At the RPBE on r²SCAN geometries level, Pd in solid solution in ZrN in Fm-3m, #225 (Δμi ≤ 0 and vacancy E_f ≥ 0 as the only bounds on the rich limits, no limits from other compounds) (remark: the same calculation in r2SCAN missed its lab check) shows an equilibrium activation energy for diffusion by the N vacancy mechanism, relative to its most stable site (Zr-rich limit) of 3.09 eV and a Q (V_N mechanism, equilibrium, N-rich, from the most stable site) of 7.92 eV.

According to optB86b-vdW on r²SCAN geometries, Ga in solid solution in TiN in Fm-3m, #225 (Δμi ≤ 0 and vacancy E_f ≥ 0 as the only bounds on the rich limits, no limits from other compounds) (remark: the same calculation in r2SCAN missed its lab check) has an equilibrium activation energy for diffusion by the N vacancy mechanism, relative to its most stable site (Ti-rich limit) of 3.74 eV and a Q (V_N mechanism, equilibrium, N-rich, from the most stable site) of 11.28 eV.